DFT results

At the hybrid DFT (HSE06) level, substitutional gallium (Ga_Al) near the interface in an amorphous Al2O3-on-InGa3Zn2O8 stack, both layers amorphous (layer: amorphous InGa3Zn2O8, distance from interface 1: 0.2 Å, bonded atoms: 5 O) (remark: one site in one model; shallow levels aren't counted) shows a stable charge q between the valence and conduction band edges of a-InGa3Zn2O8 of 0.00 e.